Computed values

1. a-InGaZnO4 (low density, 5.53 g/cc), O atom (neighbours Ga at 1.87 Å (which has 4 O), Zn at 1.96 Å (4 O), Zn at 2.02 Å (4 O), Zn at 2.07 Å (4 O)), non-defective cell, melt-quench realization 7: LAK ΔSCF on r²SCAN geometries (remark: not checked against measurements; a learned potential made the glass) O 1s XPS binding energy shift vs. the mean over O atoms in the defect-free film 0.65 eV
2. amorphous HfO2 on an amorphous Al2O3 substrate, O atom (bonded to 2 Hf at 1.93 to 1.94 Å with an angle of 154°; 5.7 Å from the defect's centre; 4.7 Å into the amorphous HfO2 from the interface) at an O vacancy (charge -1; spin moment 1 μB; 1.7 Å into the amorphous HfO2 from the interface) in a stack: PBEsol ΔSCF on HSE06 geometries (remark: atoms' shifts narrowly missed their lab check; one small model of the interface; the mean of any spin-split line; includes a wider rearrangement of the stack) ΔEB(O 1s) referenced to the average line position inside the a-HfO2 layer without the defect -0.40 eV
3. clean Ge(100)-p(2×2) with buckled dimers, O atom (bonded to H and C, and to Ge of the surface) of intact adsorbed EtOH, adsorbed at a surface density of 0.78 × 10¹⁴ per cm²: r²SCAN ΔSCF on r²SCAN+rVV10 geometries (remark: not checked against measurements) core-level O 1s binding-energy shift (relative to O bonded to H and C in gaseous EtOH) 0.07 eV, initial-state part of the O 1s shift (relative to O bonded to H and C in gaseous EtOH) 2.94 eV, final-state (screening) part of the O 1s shift (relative to O bonded to H and C in gaseous EtOH) -2.87 eV
4. Al2O3 on Al0.25Ga0.75N(0001), O atom (bonded to 3 Al at 1.85 to 1.90 Å; 2.4 Å from the defect's centre; 1.3 Å into the amorphous Al2O3 from the interface at the N face (000-1) of Al0.25Ga0.75N) at an O vacancy (charge +1; spin moment 1 μB; 3.2 Å into the amorphous Al2O3 from the interface at the N face (000-1) of Al0.25Ga0.75N) in a stack: HSE06 ΔSCF (remark: atoms' shifts narrowly missed their lab check; one small model of the interface; the glass has partly ordered; the mean of any spin-split line) O 1s binding energy shift with respect to the same atom without the defect 0.58 eV
5. amorphous In-Ga-O with In:Ga = 3:1, O atom (neighbours In at 2.12 Å (which has 6 O), In at 2.17 Å (5 O), In at 2.26 Å (6 O), In at 2.27 Å (5 O); 2.76 Å from the defect) at an O vacancy (charge +2; the missing O was bonded to 2 In and 1 Ga; nearest metals In at 2.4 Å, In at 2.5 Å, Ga at 3.0 Å, In at 3.2 Å and Ga at 3.4 Å): LAK ΔSCF on r²SCAN geometries (remark: not checked against measurements; a learned potential made the glass; without the cell's charged background, about 0.2 eV higher per unit of positive charge) O 1s XPS binding energy shift vs. the mean over O atoms in the defect-free film 0.24 eV
6. amorphous In-Zn oxide (In:Zn = 1:5), O atom (neighbours Zn at 1.92 Å (which has 4 O), Zn at 1.94 Å (4 O), Zn at 1.96 Å (4 O), Zn at 2.02 Å (4 O)), defect-free, quenched sample 2: r²SCAN ΔSCF (remark: not checked against measurements; a learned potential made the glass) O 1s XPS binding energy shift vs. the mean over O atoms in the defect-free film 0.22 eV
7. amorphous Ga-Zn-O with Ga:Zn = 1:1, O atom (neighbours Ga at 1.89 Å (which has 4 O), Ga at 1.90 Å (5 O), Ga at 1.99 Å (4 O); 3.97 Å from the defect) at an O vacancy holding one H (charge +1; as H on metal; the missing O was bonded to 2 Ga and 1 Zn; nearest metals Zn at 1.9 Å, Ga at 2.1 Å, Ga at 2.2 Å, Ga at 3.2 Å and Zn at 3.2 Å): LAK ΔSCF on r²SCAN geometries (remark: not checked against measurements; a learned potential made the glass; without the cell's charged background, about 0.2 eV higher per unit of positive charge) O 1s XPS binding energy shift vs. the mean over O atoms in the defect-free film 0.31 eV
8. bare GaN(10-10), O atom (in Cl2MoO2; bonded to Mo) of reacted MoO2Cl2 (split into ClMoO2 (on Ga and N) and Cl (on Ga)), coverage 1.01 per nm²: HSE06 ΔSCF on r²SCAN+rVV10 geometries (remark: not checked against measurements; other products may be lower; less sure, as electrons probably drifted into a level that the hole pulls down) O 1s core-level shift with respect to Mo-bound O in gaseous MoO2Cl2 -2.28 eV
9. amorphous SiO2 film on a monolayer of MoS2, O atom (bonded to 1 H at 0.96 Å and 1 Si at 1.61 Å with an angle of 118°; 1.1 Å into the amorphous SiO2 from the interface) in a stack: HSE06 ΔSCF on HSE06+D3(BJ) geometries (remark: atoms' shifts narrowly missed their lab check; one small model of the interface) O 1s XPS peak shift towards higher binding energy from the average position inside the amorphous SiO2 -0.60 eV
10. amorphous multicomponent oxide with In, Ga and Zn cations in a mole ratio of 3:1:1, O atom (neighbours In at 2.07 Å (which has 5 O), In at 2.10 Å (5 O), In at 2.24 Å (6 O), In at 2.33 Å (6 O)), non-defective cell, melt-quench realization 1: LAK ΔSCF on r²SCAN geometries (remark: not checked against measurements; a learned potential made the glass) O 1s XPS binding energy shift vs. the mean over O atoms in the defect-free film 0.03 eV
11. monoclinic HfO2(-111) hydroxylated to 2.3 bridged and 2.3 terminal OH groups/nm², O atom (bonded to C and Si, and to Hf of the surface) of intact adsorbed SiMe3(OEt), adsorbed at a surface density of 0.76 × 10¹⁴ per cm²: HSE06 ΔSCF on r²SCAN+rVV10 geometries (remark: not checked against measurements) core-level O 1s binding-energy shift (relative to O bonded to C and Si in gaseous SiMe3(OEt)) 0.44 eV
12. amorphous In-Ga-Zn oxide (In:Ga:Zn = 2:2:1), O atom (of a hydroxyl; neighbours Ga at 1.97 Å (which has 5 O), Ga at 1.99 Å (5 O), Zn at 2.37 Å (5 O); H at 0.990 Å; 0.99 Å from the defect) at interstitial H (charge +1; as a hydroxyl; nearest metals Ga at 2.3 Å, Ga at 2.5 Å, Ga at 2.5 Å, In at 2.6 Å and Zn at 3.0 Å): LAK ΔSCF on r²SCAN geometries (remark: a learned potential made the glass; without the cell's charged background, about 0.2 eV higher per unit of positive charge) O 1s XPS binding energy shift vs. the mean over O atoms in the defect-free film 1.71 eV
13. SiO2 on Si(001) (model 2), O atom (bonded to 2 Si at 1.63 to 1.65 Å with an angle of 143°; 4.8 Å from the defect's centre; 0.6 Å into the amorphous SiO2 from the interface) at a regular Si-Si bond with added S (charge 0; 1.6 Å into the Si from the interface) in a stack: r²SCAN ΔSCF on HSE06 geometries (remark: atoms' shifts narrowly missed their lab check; one small model of the interface; the passivant doesn't stay bonded at the defect; the named bond stays whole, and another breaks) ΔEB(O 1s) referenced to the average line position inside the a-SiO2 layer without the defect -0.88 eV
14. amorphous Al2O3 on an amorphous InGaZn4O7 substrate, O atom (bonded to 2 Al at 1.75 to 1.84 Å and 1 In at 2.23 Å; 1.3 Å into the amorphous Al2O3 from the interface) in a stack: PBEsol ΔSCF on HSE06 geometries (remark: atoms' shifts narrowly missed their lab check; one small model of the interface; includes this model's interface dipole) O 1s XPS peak shift towards higher binding energy from the average position inside the amorphous InGaZn4O7 0.15 eV, initial-state contribution to the O 1s core-level shift relative to the mean line inside the amorphous InGaZn4O7 -0.77 eV, final-state part of the O 1s CLS (vs. a-InGaZn4O7 interior mean) 0.92 eV
15. bixbyite In2O3 (Ia-3, No. 206), Zr-on-In substitution (Zr_In), charge +1, on the In site with 6 O at 2.13 to 2.23 Å, atom: O with 1 Zr at 2.10 Å and 3 In at 2.19 to 2.30 Å, 2.1 Å from the defect: PBEsol ΔSCF on r²SCAN geometries (remark: such values missed their lab check) O 1s core-level shift (CLS) referenced to the ideal bulk crystal 0.55 eV
16. beta-Ga2O3 (C2/m, No. 12), H in an interstitial position neighboring a missing O atom (H_i–V_O), charge +1, on the O site with 3 Ga at 1.84 to 1.94 Å, atom: O with 4 Ga at 1.92 to 2.08 Å, 2.5 Å from the defect: r²SCAN ΔSCF (remark: such values missed their lab check; the H fills the vacancy) O 1s core-level shift relative to the same site in the perfect crystal 0.71 eV, ΔEB(O 1s) relative to the perfect-crystal O site average 0.81 eV, initial-state O 1s binding-energy shift with respect to the corresponding site in the pristine crystal 0.82 eV, final-state term of the O 1s CLS (referenced to the equivalent site in the defect-free bulk) -0.11 eV
17. α-cristobalite SiO2(101) with 4.9 single silanols per nm², O atom (in Cl2HMoO2; bonded to H and Mo; donating an H bond to O) of the adsorbed product of the step O-MoOCl3* + H2O → O-MoOCl2(OH)* + HCl (earlier: MoOCl4 binds at O-H and loses Cl as HCl), coverage 0.61 per nm²: r²SCAN ΔSCF on r²SCAN+rVV10 geometries (remark: not checked against measurements; the product may have lower forms) O 1s core-level shift with respect to Mo-bound O in gaseous MoOCl4 -1.63 eV, O 1s XPS shift due to initial-state effects, relative to Mo-bound O in MoOCl4 vapor -1.53 eV, screening contribution to the O 1s binding energy shift with respect to O bound to Mo in gaseous MoOCl4 -0.10 eV
18. amorphous In-Ga oxide (In:Ga = 1:1), O atom (of a hydroxyl; neighbours Ga at 1.92 Å (which has 5 O), In at 2.21 Å (6 O), In at 2.52 Å (6 O); H at 0.969 Å; 0.97 Å from the defect) at interstitial H (charge +1; as a hydroxyl; nearest metals Ga at 2.4 Å, In at 2.6 Å, Ga at 2.9 Å, In at 3.0 Å and In at 3.2 Å): HSE06 ΔSCF on r²SCAN geometries (remark: a learned potential made the glass; without the cell's charged background, about 0.2 eV higher per unit of positive charge) O 1s XPS binding energy shift vs. the mean over O atoms in the defect-free film 2.13 eV
19. rutile SnO2, missing O atom (V_O), charge +2, atom: O with 3 Sn at 2.02 to 2.21 Å, 2.5 Å from the defect: HSE06 ΔSCF on r²SCAN geometries (remark: such values missed their lab check) O 1s core-level shift (CLS) referenced to the ideal bulk crystal 1.31 eV
20. amorphous multicomponent oxide with In, Ga and Zn cations in a mole ratio of 2:1:2, O atom (neighbours Ga at 1.85 Å (which has 4 O), Zn at 1.92 Å (4 O), Zn at 2.15 Å (4 O), Zn at 2.19 Å (4 O); 3.6 Å from the defect) at an O vacancy holding one H (charge -1; as H on metal; the missing O was bonded to 1 In, 1 Ga and 1 Zn; nearest metals Ga at 1.8 Å, Zn at 2.0 Å, In at 2.5 Å, Zn at 3.0 Å and Zn at 3.3 Å): HSE06 ΔSCF on r²SCAN geometries (remark: not checked against measurements; a learned potential made the glass; it may ionize in a larger cell; metals trap two of the electrons, and in HSE06 such forms are almost never as stable as charge +1; includes a lasting rearrangement of the glass; without the cell's charged background, about 0.2 eV higher per unit of positive charge) O 1s XPS binding energy shift vs. the mean over O atoms in the defect-free film 0.64 eV
21. amorphous SiO2 with a monoclinic HfO2(001) overlayer, O atom (bonded to 1 Si at 1.67 Å and 2 Hf at 2.12 to 2.32 Å; 3.0 Å from the defect's centre; 0.5 Å into the monoclinic HfO2 from the interface) at an O vacancy (charge 0; 1.8 Å into the monoclinic HfO2 from the interface) in a stack: r²SCAN ΔSCF on HSE06 geometries (remark: atoms' shifts narrowly missed their lab check; one small model of the interface) O 1s binding energy shift with respect to the same atom without the defect -0.05 eV
22. Si(001)–HfSiO4 interface, O atom (bonded to 1 Si at 1.62 Å and 1 Hf at 1.97 Å with an angle of 136°; 7.4 Å into the amorphous HfSiO4 from the interface) in a stack: r²SCAN ΔSCF on HSE06 geometries (remark: atoms' shifts narrowly missed their lab check; one small model of the interface) O 1s XPS peak shift towards higher binding energy from the average position inside the amorphous HfSiO4 0.12 eV
23. orthorhombic Hf0.5Zr0.5O2(100)/amorphous SiO2 stack, O atom (bonded to 3 Si at 1.75 to 1.82 Å; 4.5 Å from the defect's centre; 5.1 Å into the amorphous SiO2 from the interface) at an O vacancy (charge +2; 3.3 Å into the amorphous SiO2 from the interface) in a stack: r²SCAN ΔSCF on HSE06 geometries (remark: atoms' shifts narrowly missed their lab check; one small model of the interface; the alloy is an ordered stand-in; includes this model's interface dipole) core-level O 1s binding-energy shift (relative to the mean line inside the orthorhombic Hf0.5Zr0.5O2 without the defect) 5.03 eV
24. m-HfO2(010) with TiN(001) top and bottom electrodes and 3.7 additional O atoms per nm², O atom (bonded to 1 Ti at 1.77 Å and 1 Hf at 1.93 Å with an angle of 145°; 2.9 Å from the defect's centre; 1.8 Å into the monoclinic HfO2(010) from the electrode's outer plane) at Al on Hf's site (3.3 Å into the monoclinic HfO2(010) from the electrode's outer plane) in a stack: PBEsol ΔSCF on r²SCAN geometries (remark: atoms' shifts narrowly missed their lab check; one small model of the interface) O 1s binding energy shift with respect to the same atom without the defect -0.64 eV, initial-state O 1s binding energy shift relative to the same atom in the defect-free structure -0.40 eV, final-state term of ΔEB(O 1s) relative to the same atom in the defect-free model -0.24 eV
25. amorphous multicomponent oxide with In, Ga and Zn cations in a mole ratio of 10:1:1, O atom (neighbours Ga at 1.88 Å (which has 3 O), In at 2.10 Å (5 O), In at 2.14 Å (5 O); 2.59 Å from the defect) at an O vacancy holding one H (charge -1; as H on metal; the missing O was bonded to 3 In; nearest metals Ga at 1.6 Å, In at 2.1 Å, In at 2.1 Å, In at 2.2 Å and In at 3.9 Å): HSE06 ΔSCF on r²SCAN geometries (remark: not checked against measurements; a learned potential made the glass; it may ionize in a larger cell; metals trap two of the electrons, and in HSE06 such forms are almost never as stable as charge +1; without the cell's charged background, about 0.2 eV higher per unit of positive charge) O 1s XPS binding energy shift vs. the mean over O atoms in the defect-free film -0.42 eV
26. OH-terminated amorphous Al2O3 (7.2 OH nm⁻²), O atom (bonded to H and C, and to Al of the surface) of intact adsorbed BuOH, adsorbed at a surface density of 0.90 × 10¹⁴ per cm²: HSE06 ΔSCF on r²SCAN+rVV10 geometries (remark: not checked against measurements; one small patch, and a learned potential made the glass; the surface is metastable, as it has a lower form) core-level O 1s binding-energy shift (relative to O bonded to H and C in gaseous BuOH) 0.87 eV
27. hydroxylated wurtzite ZnO(0001), with 5.6 bridging OH per nm², O atom (in C2H5O3Zn; bonded to 2 O) of the adsorbed product of the step O-ZnEt* + O3 → O-Zn(OOOEt)* (earlier: ZnEt2 binds at O-H and loses Et as C2H6), coverage 0.92 per nm²: HSE06 ΔSCF on r²SCAN+rVV10 geometries (remark: not checked against measurements; the slab has an unscreened polarization field; the product may have lower forms; less sure, as electrons probably drifted into a level that the hole pulls down) core-level O 1s binding-energy shift (relative to O bonded to 2 O in gaseous O3) -10.10 eV
28. orthorhombic Hf0.5Zr0.5O2(100)/amorphous Al2O3 stack, O atom (bonded to 2 Al at 1.77 to 1.94 Å, 1 Zr at 2.13 Å and 1 Hf at 2.33 Å; 0.1 Å into the amorphous Al2O3 from the interface) in a stack: HSE06 ΔSCF (remark: atoms' shifts narrowly missed their lab check; one small model of the interface; the alloy is an ordered stand-in; includes this model's interface dipole) O 1s binding energy shift with respect to the average peak position within the orthorhombic Hf0.5Zr0.5O2 0.25 eV
29. amorphous multicomponent oxide with In, Ga and Zn cations in a mole ratio of 3:2:1, O atom (neighbours Ga at 1.83 Å (which has 4 O), Ga at 1.85 Å (4 O), Ga at 1.95 Å (5 O); 2.42 Å from the defect) at an O vacancy holding one H (charge +1; as H on metal; the missing O was bonded to 2 In and 2 Ga; nearest metals In at 2.0 Å, Ga at 2.3 Å, In at 2.3 Å, Ga at 2.4 Å and In at 2.9 Å): LAK ΔSCF on r²SCAN geometries (remark: not checked against measurements; a learned potential made the glass; without the cell's charged background, about 0.2 eV higher per unit of positive charge) O 1s XPS binding energy shift vs. the mean over O atoms in the defect-free film 1.18 eV
30. amorphous multicomponent oxide with In, Ga and Zn cations in a mole ratio of 1:3:2, O atom (neighbours Ga at 1.81 Å (which has 4 O), In at 2.11 Å (5 O), In at 2.24 Å (6 O)), non-defective cell, melt-quench realization 4: LAK ΔSCF on r²SCAN geometries (remark: not checked against measurements; a learned potential made the glass) O 1s XPS binding energy shift vs. the mean over O atoms in the defect-free film -0.65 eV
31. amorphous In-Zn-O with In:Zn = 2:1, O atom (neighbours In at 2.09 Å (which has 4 O), In at 2.15 Å (6 O), In at 2.16 Å (3 O); 2.3 Å from the defect) at an O vacancy (charge 0; the missing O was bonded to 2 In and 2 Zn; nearest metals In at 1.7 Å, Zn at 2.2 Å, In at 2.4 Å, Zn at 2.6 Å and Zn at 3.3 Å): r²SCAN ΔSCF (remark: not checked against measurements; a learned potential made the glass) O 1s XPS binding energy shift vs. the mean over O atoms in the defect-free film -0.11 eV
32. monoclinic-phase HfO2(001) capacitor with TaN(001) electrodes, O atom (bonded to 2 Hf at 1.91 to 1.94 Å with an angle of 134°; 3.2 Å into the monoclinic HfO2(001) from the electrode's outer plane) in a stack: r²SCAN ΔSCF (remark: atoms' shifts narrowly missed their lab check; one small model of the interface; the stack has a lower, rebuilt form; the shift's zero is unsure by a few tenths of an eV) ΔBE(O 1s) vs. the mean in monoclinic HfO2(001) at 3–5.5 Å from the metal -0.74 eV